Calculated properties

Q: What does r2SCAN+U+rVV10 give for ordered W<sub>0.5</sub>Mo<sub>0.5</sub>O<sub>3</sub> [#4]?
A: The magnetic moment is 0.0 μB per atom.